DFT results

r²SCAN run on alpha-Al2O3 [R-3c], Cl on O's site next to Cl on O's site, charge +2 (remark: such values missed their lab check, which had only other elements) finished: initial-state Al 2p core-level binding energy shift relative to the pristine crystal for an atom 1.8 Å from the defect center = 1.29 eV, initial-state Al 2p core-level binding-energy shift relative to the perfect crystal (single atom 2.7 Å from the defect center, lower value of the 2 inequivalent sites at that distance) = 0.76 eV, Al 2p BE(defective) − BE(pristine), initial state only, single atom, higher-valued of 2 kinds of site at 2.7 Å from the defect centre = 0.86 eV, initial-state Al 2p core-level binding energy shift relative to the pristine crystal for an atom 3.0 Å from the defect center = 0.72 eV, initial-state Al 2p core-level binding energy shift relative to the pristine crystal for an atom 3.3 Å from the defect center = 0.72 eV, initial-state Al 2p core-level binding energy shift relative to the pristine crystal for an atom 3.7 Å from the defect center = 0.59 eV
r²SCAN run on wurtzite AlN [P63mc], S on N's site next to a vacancy of Al, charge -2 (remark: such values missed their lab check, which had only other elements) finished: initial-state Al 2p core-level binding-energy shift relative to the perfect crystal (single atom 2.6 Å from the defect center, lower value of the 2 inequivalent sites at that distance) = -0.58 eV, Al 2p BE(defective) − BE(pristine), initial state only, single atom, higher-valued of 2 kinds of site at 2.6 Å from the defect centre = -0.50 eV, initial-state Al 2p core-level binding energy shift relative to the pristine crystal for an atom 2.7 Å from the defect center = -0.56 eV, initial-state Al 2p core-level binding energy shift relative to the pristine crystal for an atom 2.9 Å from the defect center = -1.02 eV, initial-state Al 2p core-level binding-energy shift relative to the perfect crystal, averaged over 4 atoms 3.2 Å from the defect center = -1.31 eV, initial-state Al 2p core-level binding-energy shift relative to the perfect crystal, averaged over 2 atoms 3.5 Å from the defect center = -1.17 eV